First-principles data

r²SCAN predicts that an In atom (bonded to 4 O and 1 H; to 5 O without the defect; 1.97 Å from the defect) at an O vacancy holding one H (charge +1; as H on metal; the missing O was bonded to 1 In, 1 Ga and 1 Zn; nearest metals Zn at 1.9 Å, In at 2.2 Å, Zn at 2.7 Å, Ga at 2.9 Å and In at 3.2 Å) in amorphous InGaZnO4 of low density (5.24 g/cm³) (remark: not checked against measurements; a learned potential made the glass; without the cell's charged background, about 0.2 eV higher per unit of positive charge; with the core hole its sign may differ) has an In 1s XPS binding energy shift (initial-state approximation) referenced to the mean of all In sites in the defect-free film of 0.81 eV and an initial-state contribution to the In 1s binding energy shift, referenced to the same atom with no defect present of 0.23 eV.
unimolecular rate theory on ωB97M(2)//PBE0-D3(BJ) gives gaseous Al(CH3CH(CH2)CH3)2Br (10 Pa in 100 Pa of N2) (remark: the same calculation in ωB97M-V missed its lab check on main-group rates) a log10 of the total unimolecular decomposition rate constant in s⁻¹ at 100 °C, one-step channels of -3.8, a log10 of the total unimolecular decomposition rate constant in s⁻¹ at 200 °C, one-step channels of -0.2, a log10 of the total unimolecular decomposition rate constant in s⁻¹ at 300 °C, one-step channels of 2.1, a log10 of the total unimolecular decomposition rate constant in s⁻¹ at 400 °C, one-step channels of 3.8 and a temperature at which the total single-step unimolecular decomposition rate constant reaches 0.01 s⁻¹ of 145 °C.
r2SCAN+rVV10 gives HfCl4 adsorbed on a full inhibitor layer of (dimethylamino)trimethylsilane (bound by SiMe3(NMe2) + H* → SiC3H9* + C2H7N; 2.7 per nm²) on amorphous Al2O3 with 7.2 OH/nm² (1.11 nm² cell) (remark: one patch of a glass that a learned potential made; the slab has a lower form) a shortest distance from the molecule's Hf to the surface's O of 2.14 Å, a shortest distance from the molecule's Cl to the surface's Al of 2.33 Å, a Δz of the precursor's Hf from the undisturbed layer's top heavy atom, positive above it of -1.5 Å and a net molecular charge in the adsorbed state (Bader partitioning) of -0.13 e.
rev-vdW-DF2 gives Ta(NH3)F3* decomposition to TaF3* and NH3* over the N-terminated (10-11) facet of epsilon-TaN (remark: this method puts whole depositions too far uphill) a surface reaction energy ΔE, each adsorbate in its own cell of -0.63 eV.